At the DFT (LDA) level, Cu3Al (Pmmn) (remark: doubtful: it includes the strain energy of another functional's geometry) shows an energy relative to the Pmmm structure of -57.65 meV/atom.